First-principles data

compound  space group  system  functional  remark  result
YScZnIn  P42/mmc  -  PET-OMat-S (machine-learned potential)  -  elastic stiffness c44 55.40 GPa; Poisson's ratio ν_H in the Hill approximation 0.306; v_L (polycrystal) 4.211 km s⁻¹; v_t (polycrystal) 2.228 km s⁻¹; elastic-constant Debye temperature T_D 260.9 K
LaNiAu2  Cmcm  -  PBEsol+DMFT  -  largest paramagnetic-state d-shell local moment at long times 0.146 Bohr magnetons; largest instantaneous d-shell magnetic moment 0.986 Bohr magnetons; effective mass enhancement 1.311
two-layer pseudowollastonite (calcium metasilicate)  -  niobium substituting for silicon (Nb_{Si}) (site 1 of 2), 1 in 6  r²SCAN+rVV10  doubtful: differences from other cells or methods may come from unequal k-meshes, smearings or other settings  maximum atom-resolved spin moment 0.435 Bohr magnetons
NbWCrMn  F-43m  neutral vacancy on the tungsten sublattice (V_{W}), 32-atom cell  r2SCAN meta-GGA  -  average outward breathing displacement of the defect's nearest neighbours 0.054 Å; maximum change in position of a host atom 0.077 Å